* an O vacancy near the interface of amorphous Al2O3 on β-Ga2O3(-201), 3.4 Å into the amorphous Al2O3 from interface 1, at a site bonded to 3 Al: HISS (remark: one site in one model; shallow levels aren't counted; a lower structure may be missing) stable defect charge with Fermi energy at the valence band top of β-Ga₂O₃ 2 e, most stable charge state q with Fermi level at the conduction-band minimum of β-Ga₂O₃ 0.00 e